Crystal  Space group  Case  Theory  Remark  Result  experiment
Sc<sub>3</sub>B<sub>5</sub>N<sub>8</sub>  C2, #5  -  BLYP  doubtful  hole mass (harmonic mean over directions) 2.280 m_e  -
tetragonal Ruddlesden-Popper Sr<sub>3</sub>Hf<sub>2</sub>O<sub>7</sub>  I4/mmm, #139  -  SCAN  -  hole mass (harmonic mean over directions) 1.395 m_e  -
ZnBi<sub>2</sub>GeO<sub>6</sub>  R3, #146  on the lattice of ZnBi2SnO6  GGA-PBEsol  doubtful  hole mass (harmonic mean over directions) 2.215 m_e  -
ZrSiC<sub>2</sub>  P3m1, #156  P3m1 order with 38% unlike pairs  GGA-PBE  -  hole mass (harmonic mean over directions) 0.484 m_e  -
4H-carborundum  -  -2.4% biaxial strain in the (0001) plane  LDA  -  hole mass (harmonic mean over directions) 0.770 m_e; energy relative to the unstrained cell 24.02 meV/atom; mean in-plane stress, positive in tension -16.41 GPa  unstrained SiC (4H, P63mc): hole mass = 1 m_e (300 K)
Ga5Al3Se6S2  P3m1  -1% biaxial strain in the (0001) plane  LDA  -  hole mass (harmonic mean over directions) 0.329 m_e  -
ScSb3Se2Te4  Pm  -  PBE+D3(BJ)  -  hole mass (harmonic mean over directions) 0.135 m_e  -
GaAlN2  Cm  +2% biaxial strain in the (010) plane  GGA-PBE  -  hole mass (harmonic mean over directions) 0.574 m_e; energy relative to the unstrained cell 10.37 meV/atom; mean in-plane stress, positive in tension 7.425 GPa  -
ordered Hf<sub>0.75</sub>Ti<sub>0.25</sub>O<sub>2</sub>  I-42m, #121  -  PW91  -  hole mass (harmonic mean over directions) 1.664 m_e  -
PbBi<sub>2</sub>ZrO<sub>6</sub>  Pmm2, #25  -  TPSS  doubtful  hole mass (harmonic mean over directions) 1.179 m_e  -
SrPbHf<sub>2</sub>O<sub>6</sub>  I4mm, #107  -  GGA-PBE  doubtful  hole mass (harmonic mean over directions) 1.562 m_e  -
elpasolite caesium silver antimony chloride  -  -  LAK  -  hole mass (harmonic mean over directions) 0.448 m_e  -